With DFT-PBEsol, we obtain for CoTiNi2N [P4/mmm, No. 123] (on the lattice of CoPtNi2N) (remark: doubtful) a ⟨d_NN⟩ of 2.020 angstrom and a mean bond length between the Ti site and its 12 nearest neighbours of 2.652 angstrom.

Calculations on NaAuCdSiS2Se2 [P1, No. 1] with DFT-PBEsol yield a frequency of the lowest Γ-point optical mode (negative values denote imaginary frequencies) of 38.35 cm⁻¹, an average high-frequency dielectric constant of 6.764 and a zero-frequency electronic refractive index (directional average) of 2.601.